First-principles data

La2RhPd2 (No. 38)
functional: r²SCAN
Pd 4d electron count per atom (filled states): 9.3
occupied Pd 4d band center relative to the Fermi level: -3.08 eV

Ca11ZnSb9 (No. 45)
functional: r2SCAN+rVV10
Zn 3d electron count per atom (filled states): 10
occupied Zn 3d band center relative to the Fermi level: -7.02 eV
Sb 5s electron count per atom (filled states): 1.8
occupied Sb 5s band center relative to the Fermi level: -8.60 eV
Sb 5p electron count per atom (filled states): 4.7
occupied Sb 5p band center relative to the Fermi level: -1.67 eV

Hf6IrTe2 (No. 189)
functional: r²SCAN
Te 5p electron count per atom (filled states): 4.1
occupied Te 5p band center relative to the Fermi level: -5.55 eV

LaAlTe3 (No. 62)
functional: r2SCAN+rVV10
Te 5p electron count per atom (filled states): 4.4
centroid of the occupied Te 5p PDOS (E_VBM = 0): -2.30 eV

Sc2Ti3Ga4 (No. 14)
functional: r²SCAN
Sc 3d electron count per atom (filled states): 1.8
occupied Sc 3d band center relative to the Fermi level: -1.37 eV
Ti 3d electron count per atom (filled states): 2.8
occupied Ti 3d band center relative to the Fermi level: -1.22 eV
Ga 4s electron count per atom (filled states): 1.2
occupied Ga 4s band center relative to the Fermi level: -6.43 eV

ZrRh4Zn2In (No. 123)
functional: r²SCAN
Zr 4d electron count per atom (filled states): 2.9
occupied Zr 4d band center relative to the Fermi level: -3.07 eV
Rh 4d electron count per atom (filled states): 8.5
occupied Rh 4d band center relative to the Fermi level: -2.44 eV
Zn 3d electron count per atom (filled states): 10
occupied Zn 3d band center relative to the Fermi level: -7.05 eV

PdSn4P2 (No. 10)
functional: r2SCAN+rVV10
Pd 4d electron count per atom (filled states): 9.3
occupied Pd 4d band center relative to the Fermi level: -4.19 eV
Sn 5s electron count per atom (filled states): 1.5
occupied Sn 5s band center relative to the Fermi level: -7.53 eV
Sn 5p electron count per atom (filled states): 2.3
occupied Sn 5p band center relative to the Fermi level: -3.92 eV

Ti2Pt2SnGe (Pm)
functional: r²SCAN
Sn 5p electron count per atom (filled states): 3.1
centroid of the occupied Sn 5p PDOS (E_VBM = 0): -2.94 eV
Ge 4s electron count per atom (filled states): 1.5
centroid of the occupied Ge 4s PDOS (E_VBM = 0): -8.74 eV
Ge 4p electron count per atom (filled states): 3.2
centroid of the occupied Ge 4p PDOS (E_VBM = 0): -3.03 eV

Y2Pt2S7 (No. 227)
functional: r²SCAN
Y 4d electron count per atom (filled states): 1.7
Pt 5d electron count per atom (filled states): 8.2
centroid of the occupied Pt 5d PDOS (E_VBM = 0): -3.95 eV
S 3p electron count per atom (filled states): 4.6
centroid of the occupied S 3p PDOS (E_VBM = 0): -2.86 eV

C12H14N4O4Zn (No. 15)
functional: r2SCAN+rVV10
Zn 3d electron count per atom (filled states): 10
centroid of the occupied Zn 3d PDOS (E_VBM = 0): -3.96 eV
C 2p electron count per atom (filled states): 2.7
centroid of the occupied C 2p PDOS (E_VBM = 0): -5.26 eV
O 2p electron count per atom (filled states): 4.8
centroid of the occupied O 2p PDOS (E_VBM = 0): -3.48 eV

Tl2TaF7 (No. 15)
functional: r²SCAN
F 2p electron count per atom (filled states): 5.5
centroid of the occupied F 2p PDOS (E_VBM = 0): -2.93 eV

Ba5In2Al3Sn (No. 187)
functional: r²SCAN
Al 3p electron count per atom (filled states): 2.5
occupied Al 3p band center relative to the Fermi level: -2.38 eV
Sn 5s electron count per atom (filled states): 1.7
occupied Sn 5s band center relative to the Fermi level: -6.22 eV
Sn 5p electron count per atom (filled states): 4.2
occupied Sn 5p band center relative to the Fermi level: -0.84 eV